Calculated properties

monoclinic HfO₂ [#14], (La_{Hf}–C_{O}) defect complex, lowest-energy structure taken separately for each charge by HSE (remark: the supercell may bias an open shell's anisotropy; it may have changed its form; not checked against measurements) → change in defect formation energy at -2% biaxial strain in the (001) plane for charge state 0 324 meV